First-principles data

compound	symmetry	system	method	remark	result
Al$_{2}$NiTi	P4/mmm, No. 123	-	PBEsol	-	volume 13.8 Å³ per atom
BeHgMgTe$_{3}$	Imm2, No. 44	-	GAM	-	volume 32.4 Å³ per atom
orthorhombic copper metagermanate	-	(001)-plane biaxial strain: -1%	HSE03	not the ground state	magnetic moment 0.20 μB per atom
Au$_{3}$Cr$_{2}$NiPd$_{2}$	Fmmm, No. 69	-	BEEF-vdW	-	formation energy 0.02 eV per atom
AuPbAs	R3m	-	PBEsol	without LO-TO splitting	highest zone-center phonon 257 cm⁻¹
TaH (tantalum monohydride)	Cccm, No. 66	-	r²SCAN+rVV10	-	density of states within about 0.2 eV of the Fermi level 0.215 states/eV per atom; mean Fermi velocity 6.976 10⁵ m/s
AuCNO	Cmcm, No. 63	in the AgNCO lattice	TPSSh	-	calculated band gap 1.50 eV
CoO$_{6}$Sn$_{2}$Zn	R3, No. 146	-	r2SCAN	without LO-TO splitting	highest zone-center phonon 625 cm⁻¹
LaLuO$_{6}$Sc$_{2}$	P3m1, No. 156	-	MACE-MPA-0 (machine-learned potential)	without LO-TO splitting	highest zone-center phonon 649 cm⁻¹
Ge$_{5}$Si$_{3}$	Pm, No. 6	-	GFN1-xTB (tight binding)	-	volume 23.4 Å³ per atom
Au$_{2}$S$_{3}$Si	Cmc2$_{1}$, No. 36	-	rVV10	-	volume 23.2 Å³ per atom
Br$_{2}$I$_{3}$InK$_{4}$	C2/m, No. 12	+1% [010] uniaxial strain	SevenNet-l3i5+D3(BJ) (machine-learned potential)	-	volume 40.0 Å³ per atom
Cd$_{2}$Na$_{4}$S$_{2}$SeTe	Cm, No. 8	-	TASK	-	hole mass (harmonic mean over directions) 0.767 m_e
cesium lithium cerium chloride CsLi₂CeCl₆	#148	-	PBEsol	without LO-TO splitting	highest zone-center phonon 297 cm⁻¹
Mg$_{5}$P$_{4}$Sr	P$\bar{3}$m1, No. 164	-	optB88-vdW	-	elastic Debye temperature 438.7 K
NaH$_{3}$N$_{3}$C$_{3}$O$_{3}$Cl	R3m, No. 160	(0001)-plane biaxial strain: -1.5%	GW (G0W0 from HSE06)	-	calculated band gap 8.92 eV